reaction Co(tmeda)Cl2* → CoCl2* + tmeda* on Si-terminated CoSi2(111) precovered with 2.7 N(CH3)2 per nm², 1.49 nm² cell, tmeda: tetramethylethylenediamine | r2SCAN+rVV10//rev-vdW-DF2 (remark: the same calculation in rev-vdW-DF2 missed its lab check on clean surfaces' barriers; the clean surface was searched harder than the layer; DFT didn't follow the whole path; it binds differently on the clean surface; further bonds break past the saddle) | transition-state energy relative to that on the clean surface, both referenced to the gas phase: 1.20 eV
reaction [Pb(C3H2O4)(H2O)3] + C3H2O4²⁻ ⇌ [Pb(C3H2O4)2(H2O)]²⁻ + 2 H2O in aqueous solution, ligand, in any protonation state: malonate | r2SCAN-D4/SMD//B3LYP-D4 with 12 explicit outer waters (remark: the same calculation in ωB97M-V/SMD missed its lab check; the method's mean absolute error on like measurements is 2.9 log units) | common logarithm of the equilibrium binding constant at 25 °C: -1.1
cubic osmium monosilicide (OsSi) [#221], free-standing (110) nanofilm (thickness 3.95 nm), 19 atomic layers thick, [1-10] transport direction, T = 300 K | PBEsol + non-self-consistent spin-orbit coupling on rescaled r2SCAN geometries (remark: not checked against measurements) | ballistic Landauer conductance per unit width at μ − EF = -0.2 eV: 19.0 G₀/nm | ballistic Landauer conductance per unit width at μ − EF = -0.1 eV: 16.7 G₀/nm | ballistic Landauer conductance per unit width at μ − EF = +0.1 eV: 14.4 G₀/nm | ballistic Landauer conductance per unit width at μ − EF = +0.2 eV: 15.2 G₀/nm
ferroelectric orthorhombic hafnium oxide, Y(Hf)–H(i) complex, q = +1, S = 1/2, approximately C1 symmetry | r2SCAN on HSE06 geometries (remark: the electron may be partly the host's own) | net unpaired spin on all hydrogen atoms combined: 0.00 electrons | net unpaired spin on all hafnium atoms combined: -0.04 electrons | net unpaired spin on all oxygen atoms combined: 1.04 electrons | net unpaired spin on all yttrium atoms combined: 0.00 electrons
amorphous Ga-Zn oxide (Ga:Zn = 5:1), H atom (neighbours Ga at 1.70 Å (which has 4 O), Zn at 1.72 Å (4 O); nearest O at 2.45 and 2.52 Å) at an O vacancy with one H 2.4 Å away (charge -1; as H on metal; the missing O was bonded to 3 Ga; the metals nearest to the vacant site are Ga at 1.5 Å, Ga at 1.7 Å, Ga at 2.1 Å, Ga at 3.1 Å and Zn at 3.4 Å) | r²SCAN (remark: such values missed their lab check, which had only other elements; a learned potential made the glass; metals trap two of the electrons; the sign means little, as η is near 1) | ²H quadrupole coupling constant C_Q: 0.044 MHz | electric-field-gradient (EFG) asymmetry η: 0.91
2H-molybdenum disulfide [#194], Re(Mo)–V(S) complex, 2H, expt. lattice, +1 charge state | r²SCAN | ⟨q_Bader⟩ over 3 S atoms at 2.5 Å from the defect centre: -0.57 e | ⟨q_Bader⟩ over 2 Mo atoms at 2.5 Å from the defect centre: 1.15 e | 2-atom average QTAIM charge for the lower-valued of 2 kinds of S site 3.3 Å from the defect centre: -0.62 e | average Bader charge of 2 S atoms 3.3 Å from the defect center (higher-valued of 2 types at that distance): -0.54 e | ⟨q_Bader⟩ over 2 Mo atoms at 3.4 Å from the defect centre: 1.26 e | ⟨q_Bader⟩ over 3 S atoms at 4.0 Å from the defect centre: -0.61 e
amorphous In-Ga-Zn oxide (In:Ga:Zn = 2:1:1), H atom (of a hydroxyl; nearest O at 0.971 and 2.05 Å; its O has Zn at 2.07 Å (which has 4 O), Zn at 2.07 Å (4 O), In at 2.45 Å (4 O)) at interstitial H (charge -1; as a hydroxyl; nearest metals Zn at 2.4 Å, Zn at 2.4 Å, Ga at 2.8 Å, In at 2.9 Å and Ga at 3.0 Å) | HSE06 on r2SCAN geometries (remark: such values missed their lab check, which had only other elements; a learned potential made the glass; it may ionize in a larger cell; metals trap two of the electrons, and in HSE06 such forms are almost never as stable as charge +1) | ²H quadrupole coupling constant C_Q: 0.282 MHz | electric-field-gradient (EFG) asymmetry η: 0.04
cubic trinickel silicide (Ni3Si) [#221], Hf solute, rich limits from the elemental reference phases or the onset of spontaneous vacancy formation, neglecting secondary compound phases | r²SCAN (remark: this method missed its lab check; this route is in doubt) | Ni-rich equilibrium activation enthalpy of diffusion via V_Ni, with its most stable site as the zero of energy: 4.29 eV | activation energy for Ni-vacancy-mediated diffusion at equilibrium under Si-rich conditions, referenced to the most stable site: 1.72 eV
rutile (titanium dioxide), point defect Mo(Ti), spin-polarized, total moment 1 μB at charge state +1 and 2 μB at charge state 0 | HISS (remark: depends on the cell's size; such barriers missed their lab check, and real ones can be far lower) | Marcus barrier for conduction-band electron capture by the +1 charge state: 0.02 eV
Si(CH3)(OC(CH3)(CHC(CH3)(O)))(ads) on Pt(111) | RPBE//rev-vdW-DF2 (remark: the same calculation in rev-vdW-DF2 missed its lab check) | reaction energy of formation from gaseous CH4, SiH4, H2O and H2: 5.07 eV
bare Nb(110), ordered monolayer of the carboxylic acid C13H26O2 (R-COOH → RCOO* + ½ H2, R = dodecyl), 5.21 molecules per nm², 2 per cell | r2SCAN+rVV10 on rev-vdW-DF2 geometries (remark: this kind of calculation missed its lab check; such changes were mostly too negative; a carboxylate has bent over, and binds through its carbon too) | overlayer-induced change in work function ΔW: -1.27 eV
hydroxylated tetragonal SrTiO3(001), SrO-ended, with 3.3 OH that bridge two Sr and 3.3 lattice OH per nm², etch step *Ti + *OH + HF(g) + NH3(g) → *Ti-F + H2O(g) + NH3(g) (HF turning OH into H2O, with NH3 as the proton's relay, with its F going to Ti), 1.21 nm² cell | r2SCAN+rVV10 (remark: the saddle covers only a later part of the step; the surface is metastable, as it has a lower form) | Ti-F separation at the saddle point (bond formed in the reaction): 2.65 Å | N-H separation at the saddle point (bond formed in the reaction): 1.01 Å | O-H separation at the saddle point (bond formed in the reaction): 0.97 Å | fluorine-hydrogen distance in the transition-state geometry, for the bond that breaks: 2.74 Å | nitrogen-hydrogen distance in the transition-state geometry, for the bond that breaks: 2.04 Å | O–Sr distance at the saddle point, shorter of two bonds broken by the reaction: 2.62 Å
reaction Ni(CH2CHCH2)(Cp)* → Ni(CH2CHCH)(Cp)* + H* on Si-terminated NiSi2(111) precovered with 5.2 CH3 per nm², supercell area of 1.15 nm² | RPBE//rev-vdW-DF2 (remark: it binds differently on the clean surface) | transition-state energy relative to that on the clean surface, both referenced to the gas phase: 1.51 eV
an intermediate of the gas-phase reaction Ru(C2H5)Cp(CO)2 + Si(O)(OSiH3)2 → Ru(OSi(OSiH3)2(CH2CH3))Cp(CO)2, singlet, in which the incoming O or N is bound to a CO's carbon; second reactant: a molecular model of a silanone, which is an Si=O; surface modeled: silica | ωB97X-D3(BJ) | ruthenium–carbon distance for the bond that the reaction cleaves: 2.52 Å | Mayer bond order of the Ru–C bond broken in the reaction: 0.25 | distance between the Ru and O atoms that become bonded in the reaction: 2.95 Å | MBO(Ru–O) for the bond formed during the reaction: 0.00 | distance between the Si and C atoms that become bonded in the reaction: 1.85 Å | MBO(Si–C) for the bond formed during the reaction: 1.02
clean Ir(111) surface, band of the C-C stretch of CH3 bonded to C (2 modes per cell) at the reacting site after the step ZnEt2 → ZnEt* + Et*, 1.0 nm² surface cell | rev-vdW-DF2 (remark: the product may have lower forms) | mean bond length ⟨r⟩ of the stretching bonds: 1.523 Å
tetragonal ordered In0.5Al0.5P [#115], point defect Rh(Al) | DD-RSH-CAM (remark: a charge may not be stable) | maximum stable charge state, q_max: 2 e
aqueous conversion of [Ce(C2HO4)(H2O)8]³⁺ (capped square antiprismatic, singlet, ligand bound by 1 carboxyl O, protonated at carboxyl O) to [Ce(C2HO4)(H2O)6]³⁺ (square antiprismatic, singlet, ligand bound by 2 carboxyl O, protonated at carboxyl O), balanced by liquid water; ligand, in any protonation state: oxalate | PBE0-D3(BJ)/SMD//B3LYP-D4 with no outer waters (remark: not checked against measurements) | Gibbs energy change under standard-state conditions at 25 °C: -18.6 kJ/mol
diamond-cubic Ge [Fd-3m], C on Ge's site next to P on Ge's site, net spin 1 μB at charge 0 and 0 μB at charge -1 | DD-r2SCAN (remark: the pair isn't bound at some charges; such barriers missed their lab check, and real ones can be far lower) | Marcus barrier for conduction-band electron capture by the 0 charge state: 0.00 eV | Marcus barrier height for hole trapping at the defect with charge -1: 0.38 eV
a-InZnO (In:Zn = 2:1), O atom (bonded to 3 In and 1 Zn at 2.07 to 2.25 Å), non-defective cell, melt-quench realization 3 | HSE06 on r2SCAN geometries (remark: such values missed their lab check; a learned potential made the glass) | nuclear quadrupole coupling constant C_Q of ¹⁷O: -2.36 MHz
rhombohedral Bi3SbTe6 [#166], point defect Mn(i), chemically ordered alloy, elemental reservoirs (Δμi = 0 for all species) | rev-vdW-DF2 with HSE06 band edges (remark: a lower state may be missing; not checked against measurements) | defect formation energy with EF halfway between the VBM and CBM: 0.49 eV | favored charge state for the Fermi level at the gap center: 2 e
hydrolysis of Si(CH3)3-OSi(OH)3 at the Si-O bond by H2O with H3PO4 as helper, in water (cluster model of a silylated oxide or low-k film), explicit solvation by 3 extra waters, 1 molar etchant, direct channel, not via an adduct | ωB97M-V/SMD//B3LYP-D4 (remark: this method missed its lab check) | free energy of the pre-reaction complex with respect to the isolated reactants at 25 °C: 24.3 kJ/mol
Rh(Me-amd)(CO)2* → Rh(CH3NC(CH3)NCH2)(CO)2* + H* on Rh(111) with 6.4 CH3 nm⁻² preadsorbed, 1.57 nm² cell, Me-amd: N,N'-dimethylacetamidinate | optB88-vdW//rev-vdW-DF2 (remark: the same calculation in rev-vdW-DF2 missed its lab check on clean surfaces' barriers) | energy barrier for the surface reaction from the adsorbed initial state: 0.95 eV | transition-state energy relative to that on the clean surface, both referenced to the gas phase: 1.09 eV
clean Ru(0001) surface, C atom (bonded to H and 2 C; one of 2 alike) of intact adsorbed PhSH, surface concentration Γ = 0.99 nm⁻² | PBEsol ΔSCF on r2SCAN+rVV10 geometries (remark: not checked against measurements; at best metastable, as a reacted form is lower) | core-level C 1s binding-energy shift (relative to C bonded to H and 2 C in gaseous PhSH, a mean over 2 such atoms, after adding the adsorbate-free surface's work function): -0.45 eV
monoclinic arsenic triselenide [#14], point defect Ni(i) | HSE06 (remark: a lower state may be missing; less sure for a partly filled d or f shell; a charge may not be stable; this method missed its lab check) | (0/2-) level relative to the valence band maximum: 1.96 eV | (0/2-) level's depth below the conduction band minimum: 0.08 eV
layered hexagonal phase of GaN containing strontium at 25% and titanium at 25% of the cation sites, constrained to stay flat, stress-free, Ga24Sr12Ti12N48 SQS supercell, one configuration | PBEsol (remark: not checked against measurements) | total energy relative to the wurtzite structure: 247.0 meV per formula unit
amorphous In-Ga-Zn oxide (In:Ga:Zn = 1:2:1), O atom (neighbours Ga at 1.82 Å (which has 4 O), Ga at 1.88 Å (4 O), Zn at 2.03 Å (5 O); 3.13 Å from the defect) at an O vacancy (charge 0; the missing O was bonded to 2 Ga and 1 Zn; nearest metals Ga at 1.6 Å, Ga at 1.9 Å, Zn at 2.6 Å, Ga at 3.0 Å and Ga at 3.1 Å) | LAK on r2SCAN geometries (remark: such values missed their lab check; a learned potential made the glass) | nuclear quadrupole coupling constant C_Q of ¹⁷O: 5.60 MHz | electric-field-gradient (EFG) asymmetry η: 0.08
zinc-blende ZnSe [F-43m], Li on Zn's site next to Li on Zn's site, charge 0, Cs symmetry, local vibrational mode: the 2nd highest of 4 | HSE06 at r2SCAN's lattice | harmonic wavenumber for a supercell of 64 lattice sites with single-k-point sampling: 425 cm-1
alpha-quartz silica [#154], point defect Tc(Si), spin-polarized, total moment 4 μB at charge state -1 and 3 μB at charge state -2 | HISS (remark: such values missed their lab check) | lattice relaxation energy in charge state -1, starting from the relaxed structure of charge state -2: 1.07 eV | SHR in charge state -1, from the geometry of charge state -2: 34 | effective vibrational energy ħΩ of the charge -1 state along the -1/-2 configuration coordinate: 23 meV | lattice relaxation energy in charge state -2, starting from the relaxed structure of charge state -1: 1.11 eV | SHR in charge state -2, from the geometry of charge state -1: 33 | effective vibrational energy ħΩ of the charge -2 state along the -1/-2 configuration coordinate: 26 meV
gaseous GeMe2(CF3), name: dimethyl(trifluoromethyl)germanium | binary-encounter-Bethe (BEB) theory on Hartree-Fock orbitals with an ωB97M-V threshold (remark: this method missed its lab check) | maximum total ionisation cross section by electron impact: 12.7 Å²
amorphous In-Ga-Zn oxide (In:Ga:Zn = 3:1:1), O atom (bonded to 2 In and 1 Zn; 2.92 Å from the defect) at an O vacancy (charge +2; the missing O was bonded to 4 In; nearest metals In at 2.2 Å, In at 2.4 Å, In at 2.5 Å, In at 2.8 Å and Zn at 3.3 Å) | r²SCAN (remark: not checked against measurements; a learned potential made the glass; includes a lasting rearrangement of the glass; without the cell's charged background, about 0.2 eV higher per unit of positive charge; with the core hole its sign may differ) | initial-state contribution to the O 1s binding energy shift from the average over O atoms in the defect-free film: 0.13 eV | O 1s binding energy shift in the initial-state approximation, relative to the same atom without the defect: 0.27 eV
otherwise clean InP(001)-2×4, mixed-dimer model, reaction AsH2C(CH3)3(g) + Cl* → AsHC(CH3)3* + HCl(g) (exchange with a surface group; the molecule's H atom bonds to the surface group's Cl atom, and the rest of the molecule stays on the surface) at a surface In atom, with H bonded to a neighboring P, cell area 2.77 nm² | transition-state theory on rev-vdW-DF2//r2SCAN+rVV10 (remark: not checked against measurements; a higher saddle may lie on the way; the barrier may be largely the molecule's release from another site; the products lie above the transition state) | common logarithm of the rate coefficient in s⁻¹ for reaction from the adsorbed state at T = 400 °C: 1.3 | common logarithm of the rate coefficient in s⁻¹ for reaction from the adsorbed state at T = 550 °C: 3.3 | common logarithm of the rate coefficient in s⁻¹ for reaction from the adsorbed state at T = 700 °C: 4.7
clean Cu(111) surface, band of the symmetric Ru-O stretch of O bonded to three Cu and Ru (mixed with the antisymmetric Cu-O stretch of O bonded to three Cu and Ru; one mode per cell) at the reacting site after the step RuO4 → RuO3* + O*, 0.9 nm² surface cell | rev-vdW-DF2 (remark: the product may have lower forms) | mean bond length ⟨r⟩ of the stretching bonds: 1.872 Å